Computed values

crystal  case  theory  remark  theoretical intrinsic coercivity from the steepest slope of the polarization-reversal path, forward [MV/cm]  intrinsic E_c from the steepest slope of the path (backward) [MV/cm]
Pca2₁ ZrO2:N (3.12% anion-site substitution, 1.56% of O sites vacant for charge compensation)  (111) film at 0% biaxial strain (Zr32O61N2 cell), homogeneous reversal with exchange of polar and spacer layer roles  r2SCAN  the same calculation in r2SCAN+rVV10 missed its lab check; real films switch at far lower fields  8.4  5.1